First-principles data

Crystal  Case  Method  Remark  Length of the newly formed O-Hf bond in the product [Å]
Cl-terminated m-HfO2(-111) (9.2 Cl nm⁻²)  ligand transfer Cl* + CF3COOH → CF3COO* + HCl, which hands CF3COO to a top Hf atom (originally bonded to 4 O and 3 Cl), surface unit cell of 1.31 nm²  r2SCAN+rVV10  a far lower form of the product probably exists; includes the strain of a crowded layer; the product has a lower form  2.28